Simulation summary

- tetragonal Pt₄Cu₂InGa (space group No. 139): LAK volume 15.4 Å³ per atom
- cubic WRu₂Zn (space group No. 225): MACE-MPA-0 (machine-learned potential) longitudinal speed of sound in a polycrystal 5.847 km/s, transverse speed of sound in a polycrystal 2.857 km/s, elastic Debye temperature 393.1 K